First-principles data

At the r2SCAN level, Sb substituting for Si (site 3 of 3) in Ge5Si3 in P3m1 (8.33% Sb) shows a calculated widest gap near the Fermi level of 0.317 eV and a calculated gap between filled and empty levels of 0.000 eV.
At the PBE0@PBE level, matlockite-type CaFCl shows a calculated widest gap near the Fermi level of 8.166 eV and a calculated gap between filled and empty levels of 8.166 eV.
At the r2SCAN level, Cl substituting for S (ClS) (next to 4 Cd) in Cd2HgS3 (cadmium mercury sulfide) in I-4m2 (site fraction 1/15) shows a calculated widest gap near the Fermi level of 0.844 eV and a calculated gap between filled and empty levels of 0.000 eV.
At the WC level, Al substituting for Si (AlSi) in ordered Sn0.25Ge0.25Si0.5O2 in Immm (doped with 25% aluminum) shows a calculated widest gap near the Fermi level of 2.348 eV and a calculated gap between filled and empty levels of 0.000 eV.